Calculated properties

Task: estimate the DFT (r2SCAN) result for calcium on the barium site in rhombohedral BaTiO₃ (space group #160).
Answer: distance between Ca and its nearest neighbor O in the +2 charge state 2.38 Å and displacement of Ca from the lattice site in charge state +2 0.34 Å

Q: What does r²SCAN on HSE06 geometries give for vanadium (V, which isn't a vacancy) on In's site in bixbyite In2O3 (space group Ia-3) (charge +1, spin 1/2, on the In site with 6 O at a mean 2.19 Å, about C2 symmetry)?
A: The N↑ − N↓ summed over all In atoms is 0.02 electrons, the N↑ − N↓ summed over all O atoms is -0.03 electrons and the N↑ − N↓ summed over all V atoms is 1.00 electrons.

Task: estimate the DD-PBE0 on HSE06 geometries result for the complex formed by indium on the hafnium site and zirconium on the hafnium site in m-HfO₂ (charge 0, spin 1/2, about C1 symmetry, nucleus: O with 3 Hf at 2.09 to 2.15 Å and 1 O at 2.33 Å, 2.33 Å from the atom with the most spin).
Answer: isotropic ¹⁷O HFCC -44.0 MHz, anisotropic ¹⁷O hyperfine coupling constant b (A∥ = a + 2b) -49.3 MHz, ¹⁷O quadrupole coupling constant -4.63 MHz and Voronoi spin population of the atom 0.301 electrons

Task: estimate the r²SCAN on r²SCAN+rVV10 geometries result for a Ga atom (in C2H6Ga; bonded to 2 C, and to Ge of the surface) of reacted GaMe3 (split into C2H6Ga (on Ge) and CH3 (on Ge)) on dimerized Ge(100) (2×1) with a monolayer of H, one on each dimer atom (coverage = 0.78/nm2) (remark: other products may be lower).
Answer: ground-state partial charge on Ga from Bader analysis 1.02 e, QTAIM charge of Ga in the presence of the core hole, including the hole's charge 1.08 e and ΔN_Bader of the adsorbate (core-hole state minus ground state, overestimates charge transfer) 0.60

Q: What does optB88-vdW//rev-vdW-DF2 give for the reaction 1/2 [RhCl(CO)2]2(g) + 1/6 (CH3)2NNH2(g) → Rh(s) + 1/3 HCN(g) + 2 CO(g) + HCl(g) (remark: this method missed its lab check, putting depositions too far uphill)?
A: The free energy of reaction, ΔG_r, at 200 °C and a partial pressure of 1 bar for each gas is 0.13 eV, the free energy of reaction, ΔG_r, at 300 °C and a partial pressure of 1 bar for each gas is -0.25 eV and the free energy of reaction, ΔG_r, at 400 °C and a partial pressure of 1 bar for each gas is -0.61 eV.

Task: estimate the HISS result for the complex formed by carbon on the silicon site and hydrogen at an interstitial site in zinc-blende SiGe (alloy with ordered site occupancy, spin-only moment 0 μ_B at charge state +1, 1 μ_B at charge state 0) (remark: the same atoms are lower as another defect).
Answer: total mass-weighted distortion ΔQ (+1/0) 1.65 amu^½ Å and largest atom displacement on changing charge state, +1/0 0.14 Å

Q: What does hybrid DFT (HSE06) give for the H_O substitution in the TiN(001)/amorphous Al₂O₃/TiN(001) sandwich containing 5.2 extra O per nm² (N = 8.6×10¹³ cm⁻², a-Al₂O₃ site coordinated to 3 Al, 8.8 Å from the electrode's outermost plane at interface 1) (remark: one site in one model; includes another atom's leaving its site)?
A: The charge state at the electrode Fermi level is 1 e, the number of electrons the electrode gains from the defect, from Bader analysis is 0.35, the shortest bond length of the H atom, to Al is 1.700 Å and the charge state of the H atom by Bader charge partitioning is -0.79 e.

Task: estimate the CCSD(T)//ωB97X-D3(BJ) result for gas-phase ligand exchange between RuH₂(O)F₂ and SiH₄ to form RuH₃(O)F and SiH₃F (remark: not checked against measurements; a species has a lower, rearranged form; its basis overbinds saddles with such heavy atoms, so the barrier is probably too low).
Answer: enthalpy barrier at 298 K with respect to the free reactants on the singlet potential energy surface 14.9 kJ/mol

Q: What does DFT (r2SCAN) give for titanium substituted for silicon at the coincidence interface joining the silicon-terminated (111) faces of CoSi₂ and 3C-SiC (solute on an Si site, 2.3 Å from the interface, 1.10 nm²/solute, 9:13 matched surface cells, rotated 13.9°, SiC strained by 1.5%/1.5%) (remark: not checked against measurements; an idealized interface, with no sites tried inside the SiC)?
A: The solute binding energy relative to a substitutional site in bulk CoSi₂, negative if bound is -0.67 eV.

Q: What does LC-ωPBE-D3(BJ)/SMD//B3LYP-D4 give for Si–Si scission by aqueous NH₄⁺/HF₂⁻ in SiHF₂-SiH₃ (Si cluster model) (3 more waters included explicitly, 1 mol dm⁻³ etchant with its components already associated, proceeds associatively) (remark: this method missed its lab check; the change with temperature is unreliable)?
A: The base-10 logarithm of the per-bond Eyring rate in s⁻¹ at 80 °C and a pre-associated etchant concentration of 1 mol L⁻¹ is -0.4.

Q: What does DFT (r2SCAN) give for Ti-doped Σ11 (332)[1-10] symmetric tilt grain boundary in fcc Al (Al substitutional site, 3.0 Å off the boundary plane, 1 solute/1.12 nm²) (remark: this method missed its lab check; may depend on the cell's size)?
A: The segregation energy ΔE_seg from a bulk Al substitutional site (negative if bound) is 0.15 eV.

Task: estimate the PBEsol + non-self-consistent spin-orbit coupling on rescaled r²SCAN geometries result for a freestanding 2.96 nm (101) film of Al₃Hf (space group #139) (D022, 33 layers thick, both faces Al-terminated, termination plane 0.90 Å over the next Al layer, T = 300 K, conduction along [010]) (remark: not checked against measurements; partly reconstructed from the ideal cut).
Answer: Sharvin conductance per unit width 15.7 G₀/nm, ballistic electrical conductance divided by cross-section area 0.412 ×10¹⁵ S/m², conductance per unit cross section relative to bulk in the ballistic limit 0.803 and σ/σ_bulk (same constant τ) 0.678